Simulation summary

Compound, Space group, Case, Theory, Result
Ga5Zn3Ba4, P-6m2, -, DFT (r2SCAN), L* value 71; red–green coordinate a* 14; CIELAB yellow-blue coordinate b* 3; minimum plasma frequency over polarization directions 1.36 eV; solar absorption efficiency of a flat surface 46 %; −ε_1/ε_2 at 633 nm 0.57
AlPrSi, I4_1md, -, DFT (r2SCAN), luminous transmittance in daylight (10 nm film) 25 %; −ε_1/ε_2 at 633 nm 0.00; R(633 nm) 54 %; polarization contrast in reflectance at 633 nm 3 points
CoLaGe3, I4mm, -, DFT (r2SCAN), net spin moment 0.00 μ_B/atom
Al5Sc3O12, Ia-3d, -, "r2SCAN, quasi-harmonic to first order", mean linear thermal expansion coefficient at 300 K from r2SCAN 8.3 ×10⁻⁶ K⁻¹; r2SCAN average linear TEC in the range 300–1000 K 10.0 ×10⁻⁶ K⁻¹; thermodynamic Gruneisen parameter γ_th at T = 300 K from the r2SCAN meta-GGA 1.66; r2SCAN thermal pressure coefficient at 300 K 4.71 MPa/K
Cu2Sc, I4/mmm, -, DFT (r2SCAN), mass per unit volume 6.42 g/cm^3; atomisation energy per atom 4.18 eV/atom; DOS at E_F 0.364 per eV per atom
Föppl-structure Li2O2, -, -, "AMSET without the carriers' screening of phonons (r2SCAN's bands fitted to HSE06's, with spin-orbit coupling)", "fraction of electron scattering due to polar phonons in the pure crystal at 300 K 91 %; best-to-worst-axis S²σ ratio at 300 K from AMSET, at the electron concentration that maximizes the best-axis S²σ 5.5; maximum n-type power factor along the best axis at 300 K (AMSET) 4.5 μW/(cm K²); AMSET n-type conductivity at 300 K for n = 10¹⁹ cm⁻³ 23 S/cm; electron mobility at n = 10¹⁹ cm⁻³ and 300 K (AMSET) 14 cm² V⁻¹ s⁻¹"
Ba(N3)2, P21/m, -, DFT (r2SCAN), computed Kane energy at the minimum direct band gap 0.00 eV
MgCl2O8, P2_1/c, -, a fit to the RPA's screening (on r2SCAN's bands), inverse screening radius 1.42 Å⁻¹
BaYCuS3, Cmcm, -, "HSE06, on the structure from r2SCANh", high-frequency dielectric constant (HSE06) 5.62
Sr4Nb3O10, I4/mmm, (001) surface, DFT (r2SCAN), vacuum work function 2.08 eV
As, R-3m, "gap: own, wavelength: 248, period: 100, width: 30, height: 150", "r2SCAN, with independent particles", "248 nm refractive index (RI) of the film 2.39; k (film, λ = 248 nm) 2.30"
In5Se8, P-42m, (001) surface, DFT (r2SCAN), surface energy per unit area 0.04 J m-2
TaMnAg6Se8, F-43m, -, DFT (r2SCAN), net spin moment 0.00 μ_B/atom
Ba2TeI2, P-3m1, -, Boltzmann equation in r2SCAN+rVV10, "coherence fraction κ_C/(κ_P + κ_C) at 300 K in vdW-corrected r2SCAN 6.05 %; ratio of largest to smallest principal lattice thermal conductivity at 300 K from the phonon Boltzmann equation at the r²SCAN level 1.65; smallest principal value of the lattice thermal conductivity tensor at 300 K from the Boltzmann transport equation with r²SCAN 0.67 W/m-K; mean relative phonon linewidth at 300 K (dispersion-corrected r2SCAN) 2.7 %; r2SCAN BTE lattice thermal conductivity at 300 K, averaged over x, y and z 0.96 W/m-K"
Ti4O3N, Pm-3m, -, DFT (r2SCAN), minimum plasma frequency over polarization directions 6.51 eV; second-largest principal plasma energy ħω_p as a fraction of the largest 1; solar absorption efficiency of a flat surface 17 %; luminous transmittance in daylight (200 nm film) 0.00 %; −ε_1/ε_2 at 555 nm 2.44; R(555 nm) 83 %
La2Sb, I4/mmm, -, "r2SCAN+rVV10, from the optical spectrum", intraband plasma frequency 3.06 eV